Simulation summary

* S4V3 (C2/m): r2SCAN meta-GGA optical absorption per unit volume of a small spherical particle in water between 400 and 700 nm 11 μm²/μm³, optical absorption per unit volume of a small spherical particle in water between 700 and 1350 nm 4.6 μm²/μm³
* Co2Ni (C2/m): r2SCAN meta-GGA average partial charge on cobalt by Bader partitioning 0.07 e, average partial charge on nickel by Bader partitioning -0.13 e
* Ag2Au3In (Cmmm): r2SCAN meta-GGA In-site Vzz 2.09 ×10²¹ V/m², η of the EFG at In 0.60, magnitude of CQ(In) 39.0 MHz, maximum indium nuclear quadrupole resonance (NQR) frequency 6.31 MHz
* Ag7MgZn5 (Imm2): r2SCAN meta-GGA unscreened Drude plasma energy 6.75 eV, minimum principal-axis bare plasma energy ħω_p,min 6.38 eV, lowest plasmon frequency 8.16 eV, localized surface plasmon resonance quality factor −ε1/ε2 at 633 nm 1.0, solar absorptance αs (opaque) 21 %, daylight transmission at 10 nm thickness 21 %
* C24H20FeN10O2 (P-1): r2SCAN+rVV10 single-crystal elastic constant C11 21.0 GPa, single-crystal elastic constant C12 16.6 GPa, single-crystal elastic constant C13 14.2 GPa, single-crystal elastic constant C22 23.5 GPa, single-crystal elastic constant C23 23.6 GPa, single-crystal elastic constant C33 35.8 GPa
* Cr3NiP4 (Pm): r2SCAN meta-GGA nearest-neighbour bond length d(Cr–P) 2.28 Å, nearest-neighbour bond length d(Ni–P) 2.31 Å
* Ti2CrNi (Fm-3m): r2SCAN meta-GGA optical absorption per unit volume of a small spherical particle in water between 400 and 700 nm 11 μm²/μm³, optical absorption per unit volume of a small spherical particle in water between 700 and 1350 nm 3.7 μm²/μm³
* Sr2FeWO6 (P-1): r2SCAN+U shifted to the HSE06 gap index of refraction at 22° to the b-axis for a wavelength of 589 nm 2.44, n(589 nm) at 12° from the a axis 2.52, refractive index at 18° from [001] at a wavelength of 589 nm 2.74
* CsGeS3Sc (P21/m): r2SCAN+rVV10 magnitude of CQ(Sc) 1.81 MHz, maximum scandium nuclear quadrupole resonance (NQR) frequency 0.372 MHz, Ge-site Vzz -9.99 ×10²¹ V/m², η of the EFG at Ge 0.23, magnitude of CQ(Ge) 47.3 MHz, maximum germanium nuclear quadrupole resonance (NQR) frequency 7.86 MHz
* Br10Ca3Rb4 (I4/mmm): r2SCAN+rVV10 E above hull 36 meV/atom, cohesive energy per atom 3.62 eV atom⁻¹, theoretical density 3.38 g/cc
* AlIn2Ir2NiTi3 (Amm2): r2SCAN meta-GGA density of states at the Fermi level with spin-orbit coupling 0.21 per eV per atom
* Pb2FePaO8 (Cmmm): r2SCAN meta-GGA hole effective mass along the a axis 2.0 mₑ, hole effective mass along the c axis 2.3 mₑ, hole effective mass along the b axis 9.7 mₑ